First-principles data

[transition-state theory on HSE06-D3(BJ)//r2SCAN+rVV10 with a ωB97M-V cluster correction] Ge(111), with one H on each top Ge atom, etch step (*Ge)SiF3 + HCl(g) → *GeH + SiClF3(g) (HCl breaking the last Si-Ge back bond), 1.25 nm² cell (remark: r2SCAN+rVV10 missed its lab check on barriers): log10 of the rate of crossing the barrier in s⁻¹ (from the gas at 1 Torr, per free site, 25 °C) = -24.4, log10 of the rate of crossing the barrier in s⁻¹ (from the gas at 1 Torr, per free site, 250 °C) = -12.7, log10 of the rate of crossing the barrier in s⁻¹ (from the gas at 1 Torr, per free site, 600 °C) = -6.4, log10 of the rate constant of crossing the barrier in s⁻¹ (from the adsorbed state, 25 °C) = -18.3, log10 of the rate constant of crossing the barrier in s⁻¹ (from the adsorbed state, 250 °C) = -5.6
[DFT-HSE06] monoclinic HfO2 (space group P21/c), In on Hf's site next to Lu on Hf's site, net spin 1 μB at charge -1 and 0 μB at charge -2, in a metastable form at charge -1 (remark: one charge is never the lowest (negative U); the pair isn't bound at some charges): mass-weighted displacement ΔQ between the charge states (-1/-2) = 3.37 amu^½ Å, largest displacement of an atom between the charge states (-1/-2) = 0.16 Å